Computed values

monoclinic (P21/c) ZrO2 with S on 3.12% of the anion sites, Zr32O62S2 periodic cell, no epitaxial constraint, relaxed lattice | DFT (PBEsol) (remark: not checked against measurements) | shortest pseudocubic lattice parameter: 5.139 Å | middle pseudocubic lattice parameter: 5.247 Å | long-axis lattice parameter of the pseudocubic cell: 5.271 Å
amorphous InGaZnO4 generated with a cooling rate of 3 K/ps, O atom (neighbours Zn at 2.14 Å (which has 4 O), In at 2.28 Å (6 O), In at 2.30 Å (6 O), In at 2.33 Å (6 O), In at 2.42 Å (6 O)), pristine structure from quench run 4 | HSE06 ΔSCF on r2SCAN geometries (remark: not checked against measurements; a learned potential made the glass) | O 1s binding energy relative to the average for oxygen in the defect-free film: -0.35 eV
amorphous HfO2 with 6.7 OH per nm², reaction Hf(NMe2)4 → HfC8H24N4(H)* (in which the surface's O-H bond parts, with what it took from the surface in brackets; Hf(NMe2)4 = tetrakis(dimethylamido)hafnium) at a full inhibitor layer of (diethylamino)trimethylsilane (bound by SiMe3(NEt2) + H* → SiC3H9* + C4H11N; 2.5 per nm²), 1.19 nm² cell | ωB97M-V//r2SCAN+rVV10 (remark: not checked against measurements; a product has no bond to the surface, and might desorb; one patch of a glass that a learned potential made) | energy of the adsorbed products relative to the separated reactants: -0.88 eV
gas-phase electron-impact dissociative ionization e + AlH3(C2H4) → AlH2(C2H4)⁺ + H + 2e | r2SCAN-D4//ωB97X-D3(BJ) (remark: not checked against measurements) | thermochemical reaction threshold ΔE(0 K): 9.63 eV
amorphous SiOCN with 11% H (modelled as Si40O40N18C10H14), one Ar atom, at one cell's bottleneck, in a ring of 9 Si, 6 N and 3 O atoms, centred 1.59 Å from the nearest atom of the undisturbed glass, closest contact Ar to H 2.31 Å | rev-vdW-DF2 on r2SCAN+rVV10 geometries (remark: not checked against measurements; the glass is a bond-switching model) | permeation activation energy E_P (maximum along the most favorable pathway through the glass, measured from the free gas): 1.18 eV | migration energy E_m (deepest site to the peak of the lowest-barrier path across the glass): 1.45 eV
the gas-phase protolysis MoH2Cp2 + HCOOH → MoH(HCOO)Cp2 + H2 | PBE0-D3(BJ)//ωB97X-D3(BJ) (remark: the same calculation in ωB97M-V missed its lab check on transition metals' reaction enthalpies) | reaction enthalpy ΔH_r (298 K): -7.0 kJ/mol
NbP [I41md], substrate-free layer, 0.44 nm thick, parallel to the (112) plane, asymmetric slab of 4 atomic layers, Nb-terminated top surface | PBEsol + non-self-consistent spin-orbit coupling on rescaled r2SCAN geometries | density of states at the Fermi level: 0.138 states/(eV atom)
elementary step WF2* + * → WF* + F* on W(110) | harmonic transition-state theory on RPBE//rev-vdW-DF2 | log10 of the forward rate coefficient in s⁻¹ at 200 °C: 8.1 | log10 of the forward rate coefficient in s⁻¹ at 300 °C: 9.0 | log10 of the forward rate coefficient in s⁻¹ at 400 °C: 9.7 | log10 of the reverse rate constant in s⁻¹ at 300 °C, per site at unit coverages: 8.8